First-principles data

Calculations on a Ga dopant on a Zr site complexed with F in an interstitial position (Ga_{Zr}–F_{i}) in monoclinic ZrO2 (charge -1, spin 1/2, about C1 symmetry, nucleus: O with 3 Zr at 2.06 to 2.14 Å, 2.49 Å from the atom with the most spin) with r2SCAN on HSE06 geometries (remark: this charge is never the stable one; in a test radical the isotropic part was over 25% off the all-electron value) yield a ¹⁷O Fermi contact term of -9.04 MHz and a ¹⁷O dipolar hyperfine coupling T (A∥ = a_iso + 2T) of -7.46 MHz.

With r2SCAN on HSE06 geometries, we obtain for a La dopant on a Hf site (La_{Hf}) in ferroelectric orthorhombic HfO2 (charge +2, spin 3/2, about C1 symmetry, nucleus: O with 3 Hf at 2.08 to 2.30 Å and 1 O at 2.26 Å, 2.79 Å from the atom with the most spin) (remark: a lower, rearranged state exists; the ground state is unsure; the defect's images may have set the spin's place; the electron may be partly the host's own; in a test radical the isotropic part was over 25% off the all-electron value) a ¹⁷O Fermi contact term of -24.5 MHz and a ¹⁷O dipolar hyperfine coupling T (A∥ = a_iso + 2T) of -24.7 MHz.

Calculations on a Ga dopant on an Al site complexed with a Mg dopant on an Al site (Ga_{Al}–Mg_{Al}) in theta-Al2O3 (charge 0, spin 1/2, on the Al site with 4 O at a mean 1.77 Å and the Al site with 6 O at a mean 1.93 Å, about C1 symmetry, nucleus: O with 3 Al at 1.76 to 1.90 Å, 2.92 Å from the atom with the most spin) with r2SCAN on HSE06 geometries (remark: HSE06, which gave the structure, may spread the hole too far; in a test radical the isotropic part was over 25% off the all-electron value) yield a ¹⁷O Fermi contact term of -9.35 MHz and a ¹⁷O dipolar hyperfine coupling T (A∥ = a_iso + 2T) of -9.25 MHz.